Simulation summary

CoRh2Ir (I-4m2) by PBEsol → polycrystalline P-wave velocity 5.870 km/s, shear sound speed (polycrystalline) 3.359 km/s, Debye temperature derived from elastic moduli 473.2 K
Mn2PdGe (P4/mmm) by HSE06 → lowest ω_opt(Γ) (< 0 if imaginary) 99.47 cm⁻¹
Nb2Ni3RhAl6 (I4mm, #107) by r2SCAN → near-Fermi-level density of states (DOS, window half-width ≈ 0.4 eV) 0.455 states/eV per atom, highest zone-center phonon frequency of the computed cell 367.7 cm⁻¹, alloy formation enthalpy from the P4/mmm parent compounds NbNi2Al3 and NbRh2Al3 17.48 meV per atom
Hf2Ta3NbC4 (C2, #5) by r2SCAN → volumetric mass density 12.59 g/cm3, avg. NN distance r_NN 2.197 Å, a-axis lattice constant 5.402 Å, unit-cell parameter b 9.845 Å, cell parameter along the c axis 5.401 Å, β (conventional cell) 107.0 deg
CaAlSnGe2 (Cm, #8) by r2SCAN → volume per atom 24.1 Å^3/atom
Ba3OSe2 (P-3m1, #164) by MACE-MPA-0 (machine-learned potential) (remark: without LO-TO splitting) → top zone-centre optical mode 273 cm⁻¹
In4S4TeSe (Imm2, #44) by r2SCAN (remark: without LO-TO splitting) → top zone-centre optical mode 345 cm⁻¹
FeCo2Mg4 (I4/mmm, #139) by r2SCAN (remark: doubtful: it relaxed to a cell whose proportions differ from the given one's by over 8%) → near-Fermi-level density of states (DOS, window half-width ≈ 0.2 eV) 0.308 states/eV per atom, spin polarization near E_F -6.30 %, G_VRH 39.25 GPa, E_Hill 97.89 GPa, elastic stiffness coefficient c11 116.4 GPa, elastic stiffness coefficient c12 21.11 GPa
Ti2V3C4 (C2/m, #12) by r2SCAN+D3(BJ) → heat of formation -0.81 eV atom⁻¹
In4GaP4Sb (Imm2, #44), at 6 GPa by HSE06 → longest Sb bond length in the first coordination shell 2.690 Å, ΔV/V_0 -7.421 %
CaYAgTe3 (Cmcm, #63) by r2SCAN+D3(BJ)-ATM → heat of formation -1.35 eV atom⁻¹
TiPtS3Te (P3m1), on the lattice of ZrPtS3Te by r2SCAN+D3(BJ) → avg. NN distance r_NN 2.505 Å, Ti-site bond length averaged over the 6 nearest neighbours 2.499 Å
L21 TaFe2Ga by MS2 → calculated E_g (direct) 0.977 eV
Sr2ZnO3 (Imm2, #44) by r2SCAN → heat of formation -2.48 eV atom⁻¹
STe2 (Fmmm, #69) by r2SCAN+D3(BJ) → highest zone-center phonon frequency of the computed cell 214.8 cm⁻¹
ordered Mg0.5Cd0.5As2 (P222_1, #17), periodic 2/2 multilayer by PBEsol → directionally averaged hole effective mass (harmonic mean) 0.210 m0, G_VRH 17.64 GPa, E_Hill 46.56 GPa, Poisson's ratio (Hill) 0.320, polycrystalline P-wave velocity 3.650 km/s, shear sound speed (polycrystalline) 1.879 km/s
Sc2Hf2O7 (C2/m, #12) by BLYP → calculated energy band gap 4.45 eV
SrAlZn2Ga (Imm2, #44) by HSE06 → near-Fermi-level density of states (DOS, window half-width ≈ 0.2 eV) 0.298 states/eV per atom
MgCuAl (Imma, #74), at 5 GPa by vdW-DF2 → volume per atom 15.6 Å^3/atom
AgTlSSe (I2_12_12_1, #24) by r2SCAN+D3(BJ)-ATM+SOC → calculated energy band gap 0.00 eV
Mg7Se2Te5 (R3m) by r2SCAN → volume per atom 31.5 Å^3/atom
CaPd2Au4 (I4/mmm, #139) by PBEsol → near-Fermi-level density of states (DOS, window half-width ≈ 0.2 eV) 0.363 states/eV per atom, G_VRH 40.55 GPa, E_Hill 110.7 GPa, elastic stiffness coefficient c11 179.9 GPa, elastic stiffness coefficient c12 132.9 GPa, elastic stiffness coefficient c13 94.47 GPa
Ba2CoGa (R3m), +1% uniaxial strain along [11-20] by HSE06 → near-Fermi-level density of states (DOS, window half-width ≈ 0.2 eV) 0.872 states/eV per atom, E_strained − E_unstrained -0.001 meV per atom, uniaxial stress (tension positive) -0.039 GPa
TiNb2Mn3 (P4/mmm, #123), +1% uniaxial deformation along [100], cell otherwise fixed by r2SCAN → net magnetic moment μ 0.09 μB/atom